First-principles data

The (10-11) surface of CdAl4 (space group R-3m) (7.5 Å film) was studied in DFT-PBE, where its specific surface energy equals 0.68 J/m^2.